[DFT-r2SCAN] Rb2Na2MgCd3Bi4 in Fmm2: density = 5.724 g/cm³, mean distance to the nearest neighbour = 3.175 Å, lattice constant a = 9.593 Å, lattice constant b = 9.606 Å, lattice constant c = 17.81 Å, mean distance from Mg to its 4 nearest neighbours = 2.996 Å